First-principles data

Compound & Space group & Case & Functional & Remark & E$_f$ [eV] \\
\hline
Ga$_6$N$_5$As & Cm, monoclinic & neutral vacant Ga site (Va$_{Ga}$) (site 5 of 6), 24-atom supercell, referenced to the pure elements & PET-OMat-S (machine-learned potential) & doubtful: a label or description may not fit the structure that was computed & 1.98 \\